DFT results

| Formula | Case | Functional | Remark | Result |
|---|---|---|---|---|
| [Sn(C2H3N3)(H2O)3]²⁺(aq) ⇌ [Sn(C2H3N3)(OH)(H2O)2]⁺(aq) + H⁺(aq) | ligand, in any protonation state: 1,2,4-triazole | ωB97M-V/SMD//B3LYP-D4 with no outer waters and a literature proton hydration energy | this method missed its lab check; the method's mean absolute error on like measurements is 4.1 log units | acid ionization constant (pK_a) at 25 °C -0.9; standard free energy of reaction (ΔG°_r, 25 °C) -5.0 kJ/mol |
| the aqueous equilibrium [SbF(OH)2(H2O)] ⇌ [SbF(OH)3]⁻ + H⁺ | - | ωB97M-V/C-PCM//B3LYP-D4 with no outer waters and a literature proton hydration energy | the same calculation in ωB97M-V/SMD missed its lab check | acid ionization constant (pK_a) at 25 °C 7.1 |
| the aqueous equilibrium [RuO4] + H2O ⇌ [RuO4(OH)]⁻ + H⁺ | - | PBE0-D3(BJ)/SMD//B3LYP-D4 with no outer waters and a literature proton hydration energy | the same calculation in ωB97M-V/SMD missed its lab check; the method's mean absolute error on like measurements is 4.1 log units | acid ionization constant (pK_a) at 25 °C 24.0 |
| reaction [VOCl(H2O)4]⁺ ⇌ [VOCl(OH)(H2O)2] + H2O + H⁺ in aqueous solution | - | ωB97M-V/SMD//B3LYP-D4 with no outer waters and a literature proton hydration energy | this method missed its lab check; the method's mean absolute error on like measurements is 4.1 log units | acid ionization constant (pK_a) at 25 °C -0.1; standard free energy of reaction (ΔG°_r, 25 °C) -0.6 kJ/mol |
| [Mg(H2O)6]²⁺(aq) ⇌ [Mg(OH)(H2O)5]⁺(aq) + H⁺(aq) | - | r2SCAN-D4/SMD//B3LYP-D4 with 12 explicit outer waters | the same calculation in ωB97M-V/SMD missed its lab check; the method's mean absolute error on like measurements is 2.6 log units | acid ionization constant (pK_a) at 25 °C 6.5 |
| acid ionization of [Ga(C2H8N2)(H2O)4]³⁺ in water to H⁺ and the conjugate base [Ga(C2H8N2)(OH)(H2O)3]²⁺ | ligand, in any protonation state: ethylenediamine | PBE0-D3(BJ)/SMD//B3LYP-D4 with 12 explicit outer waters | the same calculation in ωB97M-V/SMD missed its lab check; the method's mean absolute error on like measurements is 2.2 log units | acid ionization constant (pK_a) at 25 °C 3.3 |
| the aqueous equilibrium [Au(H2O)4]³⁺ ⇌ [Au(OH)(H2O)3]²⁺ + H⁺ | - | ωB97M-V/SMD//B3LYP-D4 with 12 explicit outer waters | this method missed its lab check; the method's mean absolute error on like measurements is 1.6 log units | acid ionization constant (pK_a) at 25 °C -2.8; standard free energy of reaction (ΔG°_r, 25 °C) -15.7 kJ/mol |
| reversible dissociation of C2H4O2(aq) to C2H3O2⁻(aq) and H⁺(aq) | ligand, in any protonation state: acetate | ωB97M-V/SMD//B3LYP-D4 with no outer waters and a literature proton hydration energy | this method missed its lab check; the method's mean absolute error on like measurements is 3.0 log units | acid ionization constant (pK_a) at 25 °C 6.6; standard free energy of reaction (ΔG°_r, 25 °C) 37.9 kJ/mol |
| acid ionization of [Fe(C6H5N3)(H2O)5]³⁺ in water to H⁺ and the conjugate base [Fe(C6H5N3)(OH)(H2O)4]²⁺ | ligand, in any protonation state: benzotriazole | r2SCAN-D4/SMD//B3LYP-D4 with no outer waters and a literature proton hydration energy | the same calculation in ωB97M-V/SMD missed its lab check; the method's mean absolute error on like measurements is 4.0 log units | acid ionization constant (pK_a) at 25 °C -7.6 |
| the aqueous equilibrium [Ir(OH)3(H2O)3] ⇌ [Ir(OH)4(H2O)2]⁻ + H⁺ | - | r2SCAN-D4/SMD//B3LYP-D4 with no outer waters and a literature proton hydration energy | the same calculation in ωB97M-V/SMD missed its lab check; the method's mean absolute error on like measurements is 4.0 log units | acid ionization constant (pK_a) at 25 °C 11.5 |
| reaction [VO2(H2O)4]⁺ ⇌ [VO(OH)3] + 2 H2O + H⁺ in aqueous solution | - | LC-ωPBE-D3(BJ)/SMD//B3LYP-D4 with no outer waters and a literature proton hydration energy | the same calculation in ωB97M-V/SMD missed its lab check; the method's mean absolute error on like measurements is 4.1 log units | acid ionization constant (pK_a) at 25 °C -8.9 |
| formation of [Sb(C4H3O6)(OH)(H2O)]⁻ from aqueous [Sb(C4H4O6)(OH)(H2O)2] with release of H2O and H⁺ | ligand, in any protonation state: L-tartrate | PBE0-D3(BJ)/SMD//B3LYP-D4 with 12 explicit outer waters | the same calculation in ωB97M-V/SMD missed its lab check; the method's mean absolute error on like measurements is 2.2 log units | acid ionization constant (pK_a) at 25 °C 2.1 |